Computed values

* Ge diffusion along the coincidence interface of Cu(111) with N-terminated TiN(111), matched at 4:3 surface cells, rotated by 30°, TiN strained by -2.4% and -2.4%: GGA-PBEsol (remark: the same calculation in r2SCAN missed its lab check; an idealized interface) migration barrier of the pair of substitutional Ge and a vacancy on Cu sites (along [-101]) 1.05 eV, migration barrier of the pair of substitutional Ge and a vacancy on Cu sites (along [1-21]) 1.05 eV